We ran DFT-PBEsol on SrMgNi4Sn2 [R-3m] and found that its formation energy is -0.25 eV/atom. When V₃Al [P6₃/mmc] is calculated with DFT (LDA) (remark: doubtful: it includes the strain energy of another functional's geometry), the formation energy is -0.03 eV/atom. When WMoRuCo₅ [P1] is calculated with hybrid DFT (HSE06) (remark: doubtful: it includes the strain energy of another functional's geometry), the formation energy is 0.48 eV/atom. We ran DFT-PBEsol on Ti₂ZrMoC₄ [C2/m] and found that its formation energy is -0.70 eV/atom. We ran optPBE-vdW on CaMgIn₂Al [I-4m2] and found that its formation energy is -0.24 eV/atom. When Sn₇Si₂C [R3m] is calculated with DFT (LDA) (remark: doubtful: it includes the strain energy of another functional's geometry), the formation energy is 0.56 eV/atom. When Ta₄V [I4/m] is calculated with PET-OMat-S (machine-learned potential), the formation energy is 0.02 eV/atom. We ran r2SCAN-L on SnTi₂Te₃Se₃ [P3m1] (remark: doubtful: it includes the strain energy of another functional's geometry) and found that its formation energy is -0.73 eV/atom.